Calculated properties

r²SCAN predicts that ZnPt3Ba4 [Pmm2, no. 25] has a formation energy of -0.72 eV/atom.
r²SCAN gives Cu3K2As4O12 [C2/m, no. 12] a single-crystal elastic constant C46 of 9.1 GPa.
r²SCAN predicts that KCO2N5 [P21/c, no. 14] has a conduction-band effective mass at 4° from the a axis of 7.3 m_0 and an electron effective mass at 4° from the normal to the ab plane of 32 m_0.
r²SCAN gives BaLa5Ag6 [Cmmm] a colour parameter L* of 77, an a* value of -7, a b* value of 10 and a C* value in CIELAB color space of 12.